Simulation summary

r²SCAN gives Sc3ReO in C2/m a surface energy γ of the lowest-energy face in its most stable termination of 1.29 J/m2.

the study of a defect in DD-RSH-CAM (with r2SCAN's lattice and size correction) predicts that a P interstitial defect in zinc oxide (ZnO) has a donor level below the CBM (DD-RSH-CAM) of 0.14 eV, a DD-RSH-CAM acceptor ionisation energy of the defect, measured from the valence band edge of 3.79 eV and a DD-RSH-CAM energy separation between the deepest defect level and the nearer of the VBM and CBM of 1.60 eV.

RPBE predicts that the (100) surface of Zr2Ti2Co2Al5 in P2/m has a ΔE_H (RPBE) of -0.65 eV, a ΔE_N (RPBE) of -1.70 eV and a DFT-RPBE ΔΔE_ads(H − N) of 1.06 eV.

a fit to the RPA's screening (on r2SCAN's bands) predicts that V2Mg4O9 in P-3c1, No. 165 has a range-separation parameter μ of 1.41 Å⁻¹.

r²SCAN gives SnCu2TeSe2 in Imm2, No. 44 a crystal density of 5.88 g cm⁻³, an E_compound − E_competing phases of 26 meV per atom and a DOS at the Fermi level of 0.01 per eV per atom.

r²SCAN predicts that CuPd5Mn2 in I4/mmm, No. 139 has a maximum magnetic moment on an individual atom of 4.14 μB, a saturation magnetisation μ_0M_s of 0.93 T, an absolute DOS spin polarization at E_F of 31 % and a magnetic energy difference ΔE = E_other − E_FM (lowest-energy other order) of 8 meV per magnetic atom.

r²SCAN gives the (112) surface of MgCoAl4 in Cmcm (slab: large) a H adsorption energy (r2SCAN) of -0.72 eV.

r²SCAN gives the (001) surface of Zr4MnCu in I422 a surface energy γ of 1.8 J/m2.

r2SCAN+rVV10 predicts that Ti4MgN5 in Immm, No. 71 has a ΔH_f of -1.9 eV per atom.

r²SCAN gives SrBaLi2H6(110) surface in Fm-3m, No. 225 (remark: may be polar) a surface energy γ of 1.5 J/m2.

r²SCAN gives ZrHf2Ge2(301) surface in P4/mbm, No. 127 a workfunction of 3.9 eV.

HSE06, as a correction to r2SCAN+rVV10 predicts that the (100) surface of Rb3SbSe3 in P213 (remark: about 0.7 eV more on a face of like energy) has a HSE06 ionisation potential (IP) of 4.45 eV and an E_vac − E_C (HSE06) of 1.32 eV.

derived from a search for surface states (r2SCAN) gives Cu2ZnSiS4 in Pc a bulk bandgap retention at the surface with a semilocal functional of 95 %.

DD-r2SCANH with spin-orbit coupling gives hexagonal perovskite Ta4Ba5O15 a calculated VBM–CBM gap of 5.3 eV. Measurements on it find an optical gap of 3.97 eV (hexagonal layered perovskite, powder, 298 K, UV-vis diffuse reflectance).

r²SCAN predicts that the (101) surface of TaCo2Al5 in I4/mmm (no spin) has a workfunction of 4.6 eV.

r²SCAN predicts that Ni6Ho3Si2 in Im-3m, No. 229 has a volume of 15 Å³/atom.

HSE06 predicts that Bi2Ge2S5 in P-3m1, No. 164 has a calculated E_g (direct) of 1.03 eV.

HSE06 gives W2CuLaO8 in P-1, No. 2 a calculated E_g (direct) of 2.98 eV, a crystal density of 7.05 g cm⁻³ and an E_compound − E_competing phases of 10 meV per atom.

RPBE predicts that the (0001) surface of Li3Cd3Sn in R-3m (slab: large) (remark: relaxed again to a volume 8% larger than its try's) has a ΔE_O (RPBE) of -0.34 eV, a ΔE_OH* (RPBE) of -1.34 eV and a RPBE adsorption energy difference ΔE_O − ΔE_OH of 1.00 eV.

r²SCAN gives ordered Mg1.5Zn0.5Au(10-13) surface in P-3m1, No. 164 a surface energy γ of 0.9 J/m2.

r2SCANh gives Al7MgAg8O16 in P-3m1, No. 164 a maximum magnetic moment on an individual atom of 0.07 μB and a saturation magnetisation μ_0M_s of 0.03 T.

r²SCAN predicts that the (001) surface of NbWO5 in C2/c has a surface energy γ of 0.6 J/m2.

r2SCAN+rVV10 predicts that Sn7TiBa16S32 in P1, No. 1 has a volume of 29 Å³/atom.

HSE06 gives Y16TaMo15O48 in P-1 a volume of 12 Å³/atom.

Boltzmann equation in PET-MAD, on a structure that the potential relaxed and DFT didn't gives SnIn2Te in I-42d, No. 122 (temperature: 300) a relative coherence contribution to the lattice thermal conductivity at 300 K (BTE, machine-learned potential) of 1.62 %, a proportion of heat-carrying phonon scattering due to 4-phonon interactions at 300 K (Peierls-Boltzmann equation, machine-learning force field) of 15.5 %, a phonon mean free path at 50% cumulative lattice thermal conductivity at 300 K (BTE, machine-learning potential) of 139.3 nm, a κ_lat (a axis, 300 K, MLIP-BTE) of 5.53 W m⁻¹ K⁻¹, a lattice thermal conductivity along the b axis at 300 K from the Boltzmann transport equation with a machine-learning potential of 5.53 W m⁻¹ K⁻¹ and a lattice thermal conductivity along the c axis at 300 K (BTE, MLIP) of 5.37 W m⁻¹ K⁻¹.

r²SCAN predicts that Sn3NiZr5(11-20) surface in P63/mcm, No. 193 (no spin) has a workfunction of 4.2 eV.

r²SCAN predicts that IrMn5 in Cmmm, No. 65 (remark: the magnetic order is undecided) has a net magnetization of 0.5 μ_B/atom.

r²SCAN gives wurtzite magnesium telluride(10-10) surface a r²SCAN adsorption energy E_ads of molecularly adsorbed CH4 of -0.13 eV.

r²SCAN predicts that Ca4ZnIn3 in P4/mmm has a bulk elastic modulus of 38 GPa.

r²SCAN predicts that ilmenite-type sodium niobate(0001) surface in R-3, No. 148 has a surface energy γ of 0.5 J/m2.

PBEsol predicts that Mo3Se4 in R-3, No. 148 has a net magnetization of 0.0 μ_B/atom.

r²SCAN gives Zr3CSb in Cmcm, No. 63 a ΔH_f of -0.9 eV per atom.